First-principles data

Task: estimate the DFT-PBEsol result for a (1 1 1) slab of ScTiTaOs4Al [P4/mmm].
Answer: γ_surf 3.04 J/m2

Q: What does r2SCAN+rVV10 give for a (21-30) slab of Sc5ZrN4 [P63/mmc]?
A: The γ_surf is 2.22 J/m2.

Q: What does DFT-r2SCAN give for the (0001) surface of Li3La3Ni2Ge [P-62m] (no spin)?
A: The γ_surf is 0.87 J/m2.

Task: estimate the r2SCAN+rVV10 result for a (1 0 0) slab of Y3ScSb4 [Pm-3m].
Answer: γ_surf 0.73 J/m2

Task: estimate the DFT-r2SCAN result for the (001) surface of Zn24S23 [Cm] (remark: may be polar).
Answer: γ_surf 0.76 J/m2

Task: estimate the r2SCAN+rVV10 result for a (0 0 1) slab of CsPa3O2N4 [P21/m].
Answer: γ_surf 0.52 J/m2

Q: What does DFT-r2SCAN give for a (0 1 0) slab of Cs3ErAs2 [Ibam]?
A: The γ_surf is 0.15 J/m2.

Q: What does DFT-r2SCAN give for the (112) surface of Pt2MnAl [I4/mmm]?
A: The γ_surf is 1.42 J/m2.

Q: What does r2SCAN+rVV10 give for the (210) surface of realgar (As4S4) [P21/c]?
A: The γ_surf is 0.19 J/m2.

Q: What does DFT-r2SCAN give for the (0001) surface of NiGaSb [R-3m] (no spin)?
A: The γ_surf is 0.26 J/m2.

Q: What does DFT-r2SCAN give for a (0 1 0) slab of Cu15Cd8InSi8Te8S24 [P1]?
A: The γ_surf is 0.38 J/m2.

Task: estimate the r2SCAN+U result for a (11-20) slab of CaLa3Al6Th2O18 [P321].
Answer: γ_surf 1.39 J/m2